First-principles data

1. non-crystalline SiO<sub>2</sub> with 4.1 surface OH groups per square nanometer, reaction O-H* + Hf(OtBu)4 → O-Hf(OtBu)3* + tBuOH (Hf(OtBu)4 = tetrakis(tert-butoxo)hafnium) at a full inhibitor layer of acetic acid (bound by AcOH + OH* → C2H3O2* + H2O; 3.4 per nm²), less one molecule per cell,, 1.45 nm² cell, gas at 10 Pa: transition-state theory on rev-vdW-DF2//r²SCAN+rVV10 (remark: not checked against measurements; an unconfirmed saddle; one patch of a glass that a learned potential made; the separated products may be too high; the slab has a lower form; with estimated vibrations) log10 of the net rate per site in s⁻¹, ignoring competing reactions (150 °C) 0.3, log10 of the net rate per site in s⁻¹, ignoring competing reactions (250 °C) -1.0, log10 of the net rate per site in s⁻¹, ignoring competing reactions (350 °C) -1.8
2. bare Ru(0001), reaction Ru(C6H6)(chd) → C12H13Ru* + H* (by C-H scission; Ru(C6H6)(chd) = (benzene)(1,3-cyclohexadiene)ruthenium) at a full inhibitor layer of (dimethylamino)trimethylsilane (bound by SiMe3(NMe2) → SiC5H14N* + ½ H2; 1.9 per nm²), less one molecule per cell,, 1.57 nm² cell, gas at 10 Pa: transition-state theory on optB88-vdW//r²SCAN+rVV10 (remark: not checked against measurements; a higher saddle may lie on the way; assumes that the H is carried off; with estimated vibrations) log10 of the net rate per site in s⁻¹, ignoring competing reactions (150 °C) 4.2, log10 of the net rate per site in s⁻¹, ignoring competing reactions (250 °C) 4.2, log10 of the net rate per site in s⁻¹, ignoring competing reactions (350 °C) 4.1
3. a-Si<sub>2</sub>N<sub>2</sub>O with NH<sub>2</sub>, OH and NH surface densities of 1.7, 3.4 and 3.4 nm⁻², reaction Ru(tmm)(CO)3 → Ru(tmm)(CO)2* + CO (Ru(tmm)(CO)3 = tricarbonyl(trimethylenemethane)ruthenium) at a full inhibitor layer of (dimethylamino)trimethylsilane (bound by SiMe3(NMe2) + H* → SiC3H9* + C2H7N; 2.5 per nm²), 1.18 nm² cell, gas at 10 Pa: transition-state theory on optB88-vdW//r²SCAN+rVV10 (remark: not checked against measurements; a spectator ligand has slipped on or left its metal; from a constrained structure, not a true saddle; its edge-sharing tetrahedra may be unusually reactive; one patch of a glass that a learned potential made; the slab has a lower form; with estimated vibrations) log10 of the net rate per site in s⁻¹, ignoring competing reactions (150 °C) -25.3, log10 of the net rate per site in s⁻¹, ignoring competing reactions (250 °C) -20.5, log10 of the net rate per site in s⁻¹, ignoring competing reactions (350 °C) -17.2
4. amorphous Al2O3 with 7.2 OH per nm², reaction [C6H6N]* + Mo(cht)(CO)3 → [C6H6N]Mo(cht)(CO)2* + CO (Mo(cht)(CO)3 = tricarbonyl(cycloheptatriene)molybdenum) at a full inhibitor layer of aniline (bound by aniline + OH* → C6H6N* + H2O; 4.5 per nm²), 1.11 nm² cell, gas at 10 Pa: transition-state theory on optB88-vdW//r²SCAN+rVV10 (remark: not checked against measurements; from a constrained structure, not a true saddle; one patch of a glass that a learned potential made; the final products' energy is unknown; the slab has a lower form; with estimated vibrations) log10 of the net rate per site in s⁻¹, ignoring competing reactions (150 °C) -63.7, log10 of the net rate per site in s⁻¹, ignoring competing reactions (250 °C) -52.0, log10 of the net rate per site in s⁻¹, ignoring competing reactions (350 °C) -44.0
5. a-Si<sub>3</sub>N<sub>4</sub> with 4.3 NH<sub>2</sub>/nm² and 4.3 NH/nm², reaction Mo(cht)(CO)3 → Mo(cht)(CO)2* + CO (Mo(cht)(CO)3 = tricarbonyl(cycloheptatriene)molybdenum) at a full inhibitor layer of butanal (bound by butanal → C4H8O*; 0.9 per nm²), 1.16 nm² cell, gas at 10 Pa: transition-state theory on r²SCAN+rVV10 (remark: not checked against measurements; an unconfirmed saddle; its edge-sharing tetrahedra may be unusually reactive; one patch of a glass that a learned potential made; the slab has a lower form; with estimated vibrations) log10 of the net rate per site in s⁻¹, ignoring competing reactions (150 °C) -7.9, log10 of the net rate per site in s⁻¹, ignoring competing reactions (250 °C) -6.7, log10 of the net rate per site in s⁻¹, ignoring competing reactions (350 °C) -5.9
6. bare (100) face of TiN, reaction [C5H7O2]* + MoCl5 → Cl* + [C5H7O2]MoCl4* at a full inhibitor layer of acetylacetone (enol) (bound by Hacac → C5H7O2* + ½ H2; 3.4 per nm²), 1.78 nm² cell, gas at 10 Pa: transition-state theory on r²SCAN+rVV10 (remark: not checked against measurements; each molecule is taken to wait as the bound ion; from a constrained structure, not a true saddle; other bonds change too; the adsorbed precursor is ionized, so this holds only at about one per cell; the product can fall back, so it assumes a further step that takes 1 s; with estimated vibrations) log10 of the net rate per site in s⁻¹, ignoring competing reactions (250 °C) -11.3, log10 of the net rate per site in s⁻¹, ignoring competing reactions (400 °C) -9.0, log10 of the net rate per site in s⁻¹, ignoring competing reactions (550 °C) -7.7
7. bare Mo(110), reaction MoOF4 → MoOF3* + F* at a full inhibitor layer of butanethiol (bound by BuSH → C4H9S* + ½ H2; 5.9 per nm²), less one molecule per cell,, 1.54 nm² cell, gas at 10 Pa: transition-state theory on rev-vdW-DF2//r²SCAN+rVV10 (remark: not checked against measurements; from a constrained structure, not a true saddle; the adsorbed precursor is ionized, so this holds only at about one per cell; the inhibitors move aside, over an unknown barrier; the top may be a constrained point on the way into the layer; with estimated vibrations) log10 of the net rate per site in s⁻¹, ignoring competing reactions (250 °C) 4.2, log10 of the net rate per site in s⁻¹, ignoring competing reactions (400 °C) 3.7, log10 of the net rate per site in s⁻¹, ignoring competing reactions (550 °C) 0.8
8. bare Cu(111), reaction Hf(NEtMe)4 → Hf(NEtMe)3* + NEtMe* (Hf(NEtMe)4 = tetrakis(ethylmethylamido)hafnium) at a full inhibitor layer of 3-hexyne (bound by hexyne → C6H9* + ½ H2; 2.7 per nm²), 1.48 nm² cell, gas at 10 Pa: transition-state theory on optB88-vdW//r²SCAN+rVV10 (remark: not checked against measurements; an unconfirmed saddle; the product can fall back, so it assumes a further step that takes 1 s; with estimated vibrations) log10 of the net rate per site in s⁻¹, ignoring competing reactions (150 °C) -25.3, log10 of the net rate per site in s⁻¹, ignoring competing reactions (250 °C) -23.1, log10 of the net rate per site in s⁻¹, ignoring competing reactions (350 °C) -22.0